{"formula": "anhydrite (CaSO4)", "sg": "Cmcm", "case": "-4.5% biaxial strain in the (010) plane, other dimensions held", "xc": "HSE06@PBE", "calculated band gap [eV]": 8.61}